r2SCAN with HSE06 band edges run on AlGaAs2(001) with a Mo overlayer (remark: this method failed a lab check: a barrier's change between two contacts on one III–V crystal; this method failed a lab check: a barrier's change between two nitrides or other such compounds on Si or Ge) finished: n-type Schottky barrier = 0.98 eV, p-type Schottky barrier = 0.76 eV
r2SCAN+rVV10 with HSE06 band edges run on RuAl(110) [Pm-3m]/SiO2(01-11) [P3221] (remark: this method failed a lab check: a barrier's change between two metals on one substrate) finished: n-type Schottky barrier = 3.44 eV, p-type Schottky barrier = 4.42 eV
r2SCAN+rVV10 with HSE06 band edges run on 1L SnS2/HfTe2 (remark: this method failed a lab check: a barrier's change between two contacts, against spectra) finished: n-type Schottky barrier = 0.267 eV, p-type Schottky barrier = 2.197 eV
r2SCAN+rVV10 with HSE06 band edges run on Mo2GaC(0001) [P63/mmc]/MgMoN2(10-10) [P63/mmc] (remark: this method failed a lab check: a barrier's change between two metals on one substrate) finished: n-type Schottky barrier = 1.42 eV, p-type Schottky barrier = -0.14 eV
r2SCAN+rVV10 with HSE06 band edges run on CoSi2(110) [Fm-3m]/LaAlO3(11-20) [R-3c] (remark: this method failed a lab check: a barrier's change between two metals on one substrate) finished: n-type Schottky barrier = 1.19 eV, p-type Schottky barrier = 4.05 eV
r2SCAN with HSE06 band edges run on VAu2 on F-terminated diamond(001) (remark: this method failed its lab check) finished: n-type Schottky barrier = 1.68 eV, p-type Schottky barrier = 3.62 eV
r2SCAN+rVV10 with HSE06 band edges run on Ni3Si(100) [Pm-3m]/AlP(100) [F-43m] (remark: this method failed a lab check: a barrier's change between two metals on one substrate) finished: n-type Schottky barrier = 1.27 eV, p-type Schottky barrier = 1.00 eV
r2SCAN+rVV10 with HSE06 band edges run on 1L PdSe2/Mo(100) (remark: the sheet didn't stay whole; this method failed a lab check: a barrier's change between two contacts, against spectra) finished: n-type Schottky barrier = 1.349 eV, p-type Schottky barrier = 0.896 eV
r2SCAN+rVV10 with HSE06 band edges run on TmMg(100) [Pm-3m]/Si3N4(10-10) [P31c] (remark: this method failed a lab check: a barrier's change between two metals on one substrate; 4f levels left out) finished: n-type Schottky barrier = 2.64 eV, p-type Schottky barrier = 3.50 eV
r2SCAN with HSE06 band edges run on Pt3In on Ge(001) (remark: this method failed its lab check) finished: n-type Schottky barrier = 0.64 eV, p-type Schottky barrier = 0.02 eV
r2SCAN with HSE06 band edges run on 3C-SiC(100) with a Pt2Ga3 overlayer (remark: this method failed its lab check) finished: n-type Schottky barrier = 0.88 eV, p-type Schottky barrier = 1.34 eV
r2SCAN+rVV10 with HSE06 band edges run on Ag(111) [Fm-3m]/ScAl3N4(010) [Cm] [wurtzite (11-20)] (remark: this method failed a lab check: a barrier's change between two metals on one substrate) finished: n-type Schottky barrier = 2.59 eV, p-type Schottky barrier = 2.45 eV
r2SCAN with HSE06 band edges run on Pd2As on β-Ga2O3(100) (remark: this method failed its lab check) finished: n-type Schottky barrier = 0.77 eV, p-type Schottky barrier = 3.41 eV
r2SCAN with HSE06 band edges run on α-Ga2O3(0001) with an ErAu overlayer (remark: this method failed its lab check; 4f levels left out) finished: n-type Schottky barrier = 0.26 eV, p-type Schottky barrier = 4.36 eV
r2SCAN+rVV10 with HSE06 band edges run on 1L PtS2/Pt(111) (remark: this method failed a lab check: a barrier's change between two contacts, against spectra) finished: n-type Schottky barrier = 1.229 eV, p-type Schottky barrier = 1.421 eV
r2SCAN+rVV10 with HSE06 band edges run on Fm-3m Ni(111) on P-3m1 Pr2O3(0001) (remark: this method failed a lab check: a barrier's change between two metals on one substrate; 4f levels left out) finished: n-type Schottky barrier = 1.89 eV, p-type Schottky barrier = 3.31 eV
r2SCAN+rVV10 with HSE06 band edges run on 1L WSSe (S side down)/RhTe2 (remark: this method failed a lab check: a barrier's change between two contacts, against spectra) finished: n-type Schottky barrier = 0.873 eV, p-type Schottky barrier = 1.057 eV
r2SCAN+rVV10 with HSE06 band edges run on P63/mmc Pt2B(0001) on F-43m GaP(111)B (remark: this method failed a lab check: a barrier's change between two metals on one substrate) finished: n-type Schottky barrier = 1.48 eV, p-type Schottky barrier = 0.73 eV
r2SCAN with HSE06 band edges run on GaAs(110) with a Ta overlayer (remark: this method failed a lab check: a barrier's change between two contacts on one III–V crystal; this method failed a lab check: a barrier's change between two nitrides or other such compounds on Si or Ge) finished: n-type Schottky barrier = 0.84 eV, p-type Schottky barrier = 0.39 eV [measured: Ta on GaAs: Schottky barrier for electrons = 0.85 eV (300 K, n-type; average where reported values spread)]
r2SCAN with hybrid band edges run on amorphous La0.7Lu0.3O1.09N0.27 on GaN (remark: a learned potential made the glass; this method failed a lab check: barrier for electrons) finished: CBO (barrier for electrons) = 0.863 eV
r2SCAN+rVV10 with HSE06 band edges run on film of W(110) on Hf-terminated SrHfO3(010) finished: n-type Schottky barrier = 2.11 eV
r2SCAN+rVV10 with HSE06 band edges run on Cu(111) on LaScO3(001) (orthorhombic perovskite structure) finished: n-type Schottky barrier = 2.35 eV
r2SCAN+rVV10 with HSE06 band edges run on film of Cu(001) on MgTiO3(10−14) finished: n-type Schottky barrier = 1.19 eV
r2SCAN with hybrid band edges run on film of a-Ge0.6B0.4O1.8 on GaN (remark: a learned potential made the glass; this method failed a lab check: barrier for electrons) finished: CBO (barrier for electrons) = 1.71 eV